DFT results

hydrogenated amorphous Si network (H12Si108) in which 10% of the atoms are H, reaction Si-H + HBr → Si-Br + H2 of one molecule with one Si-H bond, at one 1.5 Å bond picked for a low product, with the attacked Si bonded to 1 H and 3 Si, and the leaving H to 1 Si, at the transition state by r2SCAN+rVV10 (remark: a learned potential made the glass) → Bader charge on Si at the site of attack 0.11 e, QTAIM charge of the leaving H atom -0.30 e, Bader charge of the bromine from the molecule -0.58 e, Bader charge of the transferred hydrogen 0.16 e